First-principles data

When PbSnIn2Pd8Sb4 [#65] is calculated with HSEsol, the DOS near EF (about ±0.4 eV) is 0.379 states/eV per atom.

We ran r²SCAN on AlInBi4Se8 [P2/m] (+2% uniaxial strain along [100]) and found that its mean atomic volume is 27.7 Å³/atom.